Simulation summary

| compound | symmetry | case | functional | theoretical band gap [eV] | experiment |
|---|---|---|---|---|---|
| Ag2AlGaSe4 | I-4 | - | HSEsol | 1.79 | - |
| As2Se3 | C2 | - | HSE06+D3 | 0.94 | As2Se3 (amorphous): optical gap = 1.8 eV (bulk glass) |
| AsRbSe2 | P21/c | - | r2SCAN | 1.79 | - |
| LiCd2GaO4 | Pc | - | r2SCAN | 1.67 | - |
| GaO14P2Sb3 | R-3m | - | DD-RSH-CAM with spin-orbit coupling | 6.30 | - |
| GdIn13Se21 | R3 | - | HSE06 | 1.41 | - |
| Be13C5N2 | Pnnm | - | HSE06 | 2.18 | - |
| LiP11Zn4 | F-43m | - | HSE06 | 0.00 | - |
| GdHfKO4 | Pbcm | - | HSE06 | 5.55 | - |
| Ba2GaV2O9 | P21/m | - | r²SCAN+U | 0.88 | - |
| SSiTe | P21/c | - | r²SCAN+D4 | 1.80 | - |
| Ir2S4Zn | Fd-3m | start: r²SCAN | GW (G0W0@r²SCAN) | 1.83 | - |
| Ge2KLaS6Se2Sr2 | P-1 | spin polarization neglected | r²SCAN+rVV10 | 2.52 | - |
| Ca2O3Zr | P63/mmc | - | r²SCANh | 1.20 | - |
| CrIn36N40Zn3 | Pm | - | HSE06 | 0.86 | - |
| O56Sc16Si15Sn | R-3m | - | HSE06 | 5.53 | - |
| Cd2F6Ta | P-1 | - | HSE06 | 0.58 | - |
| O8VYZr2 | P2/c | - | r2SCAN | 2.97 | - |
| Mn2GeO6 | Pbcn | - | r2SCAN | 1.61 | - |
| HgZn2GaAsSe3 | Pmm2 | - | DD-r²SCANH with spin-orbit coupling | 1.28 | - |
| HfO4Zr | P212121 | - | DD-RSH-CAM with spin-orbit coupling | 6.32 | - |
| Mg3ScN3 | P63/mmc | - | HSE06 | 3.13 | - |
| Mg2CdO3 | P-3m1 | - | DD-r²SCANH with spin-orbit coupling | 4.98 | - |
| N4Sr4Ti | P-43m | - | HSEsol | 2.21 | - |
| KP3Zn4 | R-3m | - | HSE06 | 1.20 | - |
| reidite-type HfO4Si | - | - | DD-r²SCANH with spin-orbit coupling | 7.86 | HfO4Si (amorphous): band gap = 6.0 eV |
| Ge3Si5 | P-3m1 | - | HSE06 | 0.47 | - |
| N2ThZn | P3m1 | - | HSE06 | 2.66 | - |
| AlLiO4Si | P6422 | - | HSE06 | 6.53 | - |
| Ca2CdO3 | C2/c | - | HSE06 | 3.50 | - |
| CaSb | P-62m | - | r2SCAN | 0.00 | - |
| AlBeLuO4 | Pnma | - | HSE06 | 6.66 | - |